Calculated properties

Within MACE-MPA-0 (machine-learned potential), TaS (I41md) is found to have an elastic constant C44 of 100.6 GPa, a Poisson's ratio (Hill average) of 0.307, a longitudinal speed of sound in a polycrystal of 6.013 km/s, a transverse speed of sound in a polycrystal of 3.172 km/s and an elastic Debye temperature of 426.1 K. Within PET-OMat-S+D3(BJ) (machine-learned potential), Zr2Sn3S6Se4 (P3m1) is found to have an elastic constant C44 of 11.41 GPa and a Poisson's ratio (Hill average) of 0.253. Within MACE-MPA-0 (machine-learned potential), CsLuO2 (R-3m) is found to have an elastic constant C44 of 32.49 GPa, a Poisson's ratio (Hill average) of 0.260, a longitudinal speed of sound in a polycrystal of 4.450 km/s, a transverse speed of sound in a polycrystal of 2.535 km/s and an elastic Debye temperature of 321.0 K. Within PET-MAD-S 1.6 (machine-learned potential), Li6MoO6 (R-3) is found to have an elastic constant C44 of 57.96 GPa, a Poisson's ratio (Hill average) of 0.242, a longitudinal speed of sound in a polycrystal of 6.543 km/s, a transverse speed of sound in a polycrystal of 3.817 km/s and an elastic Debye temperature of 599.4 K. Ti2Al3 (I4/mmm) was studied in EAM (force field) (remark: doubtful: it relaxed to a cell whose proportions differ from the given one's by over 8%), where its elastic constant C44 equals 24.51 GPa, its Poisson's ratio (Hill average) equals 0.332, its longitudinal speed of sound in a polycrystal equals 4.951 km/s, its transverse speed of sound in a polycrystal equals 2.485 km/s and its elastic Debye temperature equals 320.9 K. Within PET-OMAD-S (machine-learned potential), TiRh4Al5 (P4/mmm) is found to have an elastic constant C44 of 109.9 GPa, a Poisson's ratio (Hill average) of 0.266, a longitudinal speed of sound in a polycrystal of 6.294 km/s, a transverse speed of sound in a polycrystal of 3.553 km/s and an elastic Debye temperature of 491.8 K. Within SevenNet-l3i5 (machine-learned potential), CaRuPtSi2 (I-4m2) is found to have an elastic constant C44 of 44.88 GPa, a Poisson's ratio (Hill average) of 0.338, a longitudinal speed of sound in a polycrystal of 4.962 km/s, a transverse speed of sound in a polycrystal of 2.455 km/s and an elastic Debye temperature of 317.5 K. Ga4Al2As3P3 (P3m1) was studied in PET-OMAD-S (machine-learned potential), where its elastic constant C44 equals 35.18 GPa, its Poisson's ratio (Hill average) equals 0.267, its Vickers hardness (empirical estimate) equals 6.038 GPa, its longitudinal speed of sound in a polycrystal equals 5.477 km/s, its transverse speed of sound in a polycrystal equals 3.088 km/s and its elastic Debye temperature equals 368.0 K. B6NP4As (P3m1) was studied in PET-MAD-S 1.6 (machine-learned potential), where its elastic constant C44 equals 122.1 GPa, its Poisson's ratio (Hill average) equals 0.218, its Vickers hardness (empirical estimate) equals 18.03 GPa, its longitudinal speed of sound in a polycrystal equals 9.793 km/s, its transverse speed of sound in a polycrystal equals 5.878 km/s and its elastic Debye temperature equals 867.3 K. Cd3Hg3S4Te2 (P3m1) was studied in Stillinger-Weber (force field), where its elastic constant C44 equals 22.87 GPa, its Poisson's ratio (Hill average) equals 0.307, its longitudinal speed of sound in a polycrystal equals 3.587 km/s, its transverse speed of sound in a polycrystal equals 1.891 km/s and its elastic Debye temperature equals 208.5 K. Within Stillinger-Weber (force field), Cd2Hg5S7 (R3m) is found to have an elastic constant C44 of 25.62 GPa, a Poisson's ratio (Hill average) of 0.312, a longitudinal speed of sound in a polycrystal of 3.898 km/s, a transverse speed of sound in a polycrystal of 2.039 km/s and an elastic Debye temperature of 232.1 K. Within MACE-MPA-0 (machine-learned potential), KSrSb (P63/mmc) is found to have an elastic constant C44 of 19.39 GPa, a Poisson's ratio (Hill average) of 0.244, a longitudinal speed of sound in a polycrystal of 3.290 km/s, a transverse speed of sound in a polycrystal of 1.914 km/s and an elastic Debye temperature of 193.1 K. ZrTiPt10P2 (I4/mmm) was studied in PET-MAD-S 1.6 (machine-learned potential), where its elastic constant C44 equals 50.93 GPa, its Poisson's ratio (Hill average) equals 0.343, its longitudinal speed of sound in a polycrystal equals 4.175 km/s, its transverse speed of sound in a polycrystal equals 2.040 km/s and its elastic Debye temperature equals 273.3 K. Within MACE-MPA-0 (machine-learned potential), Np2Pt2Sn (P4/mbm) is found to have an elastic constant C44 of 36.04 GPa, a Poisson's ratio (Hill average) of 0.368, a longitudinal speed of sound in a polycrystal of 3.215 km/s, a transverse speed of sound in a polycrystal of 1.470 km/s and an elastic Debye temperature of 174.8 K. MgCd5S4Te2 (P3m1) was studied in PBEsol, where its elastic constant C44 equals 12.04 GPa, its Poisson's ratio (Hill average) equals 0.373, its longitudinal speed of sound in a polycrystal equals 3.805 km/s, its transverse speed of sound in a polycrystal equals 1.714 km/s and its elastic Debye temperature equals 190.8 K. Within SevenNet-0 (machine-learned potential), FeCo2Si (P4/mmm) (remark: doubtful: it relaxed to a cell whose proportions differ from the given one's by over 8%) is found to have an elastic constant C44 of 135.8 GPa, a Poisson's ratio (Hill average) of 0.329, a longitudinal speed of sound in a polycrystal of 6.251 km/s, a transverse speed of sound in a polycrystal of 3.159 km/s and an elastic Debye temperature of 476.5 K.